a-InZnO (In:Zn = 5:1), In atom (bonded to 6 O at 2.06 to 2.61 Å), defect-free, quenched sample 5 by r²SCAN with semicore states (remark: such values missed their lab check, which had only other elements; a learned potential made the glass) -> indium-115 quadrupolar coupling C_Q 360 MHz
amorphous indium gallium zinc oxide with an atomic ratio of In:Ga:Zn = 3:1:1, In atom (bonded to 6 O; 3.96 Å from the defect) at interstitial H (charge +1; as a hydroxyl; nearest metals Ga at 2.4 Å, In at 2.6 Å, Ga at 2.6 Å, In at 2.9 Å and In at 2.9 Å) by HSE06 on r²SCAN geometries (remark: such values missed their lab check, which had only other elements; a learned potential made the glass; the sign means little, as η is near 1) -> indium-115 quadrupolar coupling C_Q -234 MHz
amorphous indium gallium zinc oxide with an atomic ratio of In:Ga:Zn = 4:1:1, In atom (with a share of the trapped electrons; neighbours O at 2.06, 2.20, 2.25 and 2.38 Å; nearest metal In at 2.92 Å; 1.62 Å from the defect) at an O vacancy with one H 4.1 Å away (charge -1; as H on metal; the missing O was bonded to 3 In and 1 Ga; the metals nearest to the vacant site are In at 1.6 Å, In at 1.7 Å, In at 2.5 Å, In at 3.3 Å and In at 3.4 Å) by HSE06 on r²SCAN geometries (remark: such values missed their lab check, which had only other elements; a learned potential made the glass; it may ionize in a larger cell; metals trap two of the electrons, and in HSE06 such forms are almost never as stable as charge +1) -> indium-115 quadrupolar coupling C_Q -285 MHz, asymmetry ηQ of the quadrupole coupling tensor 0.36
amorphous indium gallium zinc oxide with an atomic ratio of In:Ga:Zn = 2:1:2, In atom (bonded to 5 O; 2.85 Å from the defect) at interstitial H (charge -1; as a hydroxyl; nearest metals Zn at 2.6 Å, In at 2.6 Å, In at 2.9 Å, In at 2.9 Å and In at 3.0 Å) by LAK on r²SCAN geometries (remark: such values missed their lab check, which had only other elements; a learned potential made the glass; it may ionize in a larger cell; metals trap two of the electrons, and in HSE06 such forms are almost never as stable as charge +1) -> indium-115 quadrupolar coupling C_Q 186 MHz